DFT results

ordered Cd0.75Zn0.25S (Cm, monoclinic), +2.4% [100] uniaxial strain / DFT-r2SCAN / CBM effective mass: 0.16 mₑ
ordered Hf0.5Ti0.5O2 (I-4m2, tetragonal), +1.5% shear, axes [110] and [001] / DFT-PBEsol (remark: doubtful: the cells may differ in a second way, such as a distortion that only some of them made, so their differences needn't come from the stated change) / CBM effective mass: 0.96 mₑ
AlB3N3P (Imm2), at 6 GPa / rev-vdW-DF2 / CBM effective mass: 0.58 mₑ
B4N3As (P-6m2), on the lattice of B4N3P / WC / CBM effective mass: 0.10 mₑ
CdSb2 (Pna2_1, orthorhombic) / DFT-PBEsol / CBM effective mass: 0.11 mₑ
ordered GeSe0.5Te0.5, two-dimensional structure / DFT (LDA) (remark: doubtful: the result may have an error that comes from the set-up or the analysis) / CBM effective mass: 0.11 mₑ
InAlO3 (R-3c), on the lattice of YAlO3 / DFT-PBE / CBM effective mass: 0.27 mₑ
ordered W0.25Mo0.75SSe (Pm, monoclinic), ε_biax = +2% in the (001) plane / SCAN / CBM effective mass: 0.61 mₑ
Sc2Te3 (scandium(III) telluride), two-dimensional structure / DFT-PBE / CBM effective mass: 0.51 mₑ
KHgBr3 (R-3c) / PBE+D4 (remark: doubtful: the gap is so narrow that the bands may be inverted) / CBM effective mass: 0.38 mₑ
Al2ZrO5 (Cmcm, orthorhombic) / mBJ / CBM effective mass: 4.48 mₑ
YScTa2O8 (P2, monoclinic), +1.6% [010] uniaxial strain, lateral dimensions fixed / DFT-PBE (remark: doubtful) / CBM effective mass: 1.97 mₑ